First-principles data

With HSE06, we obtain for SrPdF5 (C2/c) a calculated widest gap near the Fermi level of 3.003 eV and a calculated gap between filled and empty levels of 0.000 eV.

Calculations on $\mathrm{Si_{Al}}$ (site 1 of 4) in Al$_7$P$_6$As (Imm2) (substitution level 1/14) with MS-B86bl yield a calculated widest gap near the Fermi level of 1.593 eV and a calculated gap between filled and empty levels of 0.000 eV.

With HSEsol, we obtain for barium aluminum niobate (Ba$_2$AlNbO$_6$) (Fm$\bar{3}$m) a calculated widest gap near the Fermi level of 4.625 eV and a calculated gap between filled and empty levels of 4.625 eV.

With HSE06, we obtain for $\mathrm{Al_{Zn}}$ (site 3 of 3) in CdZn$_6$O$_7$ (Imm2) (substitution level 1/12) a calculated widest gap near the Fermi level of 1.590 eV and a calculated gap between filled and empty levels of 0.000 eV.

With DD-RSH-CAM, we obtain for P substituting for O (6-fold site) in Sr6ZrO8 (Fm-3m) (6.25% P) a calculated widest gap near the Fermi level of 2.275 eV, a net spin moment of the cell of 1 μB and a largest spin moment on one atom of 0.342 μB.

With LAK, we obtain for $\mathrm{Ge_{B}}$ in NaBC (P6$_3$/mmc) (substitution level 1/18) a calculated widest gap near the Fermi level of 1.224 eV and a calculated gap between filled and empty levels of 0.000 eV.

With r2SCAN, we obtain for Be substituting for Sn in SnS2 (I41/amd) (1 in 8) a calculated widest gap near the Fermi level of 0.580 eV and a calculated gap between filled and empty levels of 0.000 eV. Experiment gives undoped SnS2 (hexagonal, P-3m1) a band gap of 2.3 eV.

With HSE06, we obtain for $\mathrm{Pb_{Sn}}$ in Sr$_2$CaSnTe$_4$ (P2/m) (substitution level 1/4) a calculated widest gap near the Fermi level of 2.354 eV and a calculated gap between filled and empty levels of 2.354 eV.

Calculations on neutral $\mathrm{V_{S}}$ (next to 1 Ca and 5 Pb) in CaPb$_4$S$_5$ (I4/m) (30 atoms per supercell) with PBEsol yield a calculated widest gap near the Fermi level of 0.518 eV and a calculated gap between filled and empty levels of 0.518 eV.

With HSE06, we obtain for GaAlSb2 (P-4m2) a calculated widest gap near the Fermi level of 1.278 eV and a calculated gap between filled and empty levels of 1.278 eV.

Calculations on neutral $\mathrm{Al_{In}}$ in CuInAl$_4$O$_8$ (F$\bar{4}$3m) (56 atoms per supercell) with HSE06 (remark: doubtful) yield a calculated widest gap near the Fermi level of 1.595 eV.

With DD-r²SCANH, we obtain for neutral $\mathrm{V_{O}}$ in AgBi$_3$O$_4$Br$_2$ (Amm2) (30 atoms per supercell) a calculated widest gap near the Fermi level of 2.387 eV and a calculated gap between filled and empty levels of 2.387 eV.